Simulation summary

## cubic ZrRuIrAl [F$\bar{4}$3m]
PBEsol+DMFT results
long-time d-shell moment in the paramagnet (maximum over sites): 0.037 μ_B
largest instantaneous d-shell magnetic moment: 1.418 μ_B

## rhombohedral ordered W$_{0.5}$Mo$_{0.5}$Se$_2$ [R3m]
PBEsol+DMFT results
long-time d-shell moment in the paramagnet (maximum over sites): 0.000 μ_B
largest instantaneous d-shell magnetic moment: 1.756 μ_B

## FeCo3Si4 [R3]
PBEsol+DMFT results
long-time d-shell moment in the paramagnet (maximum over sites): 0.348 μ_B
largest instantaneous d-shell magnetic moment: 1.625 μ_B

## trigonal LaCrP$_2$O$_8$ [P$\bar{3}$], Vac$_{O}^{0}$ defect (3-fold site), 36-atom supercell
PBEsol+DMFT results
long-time d-shell moment in the paramagnet (maximum over sites): 3.035 μ_B
largest instantaneous d-shell magnetic moment: 3.188 μ_B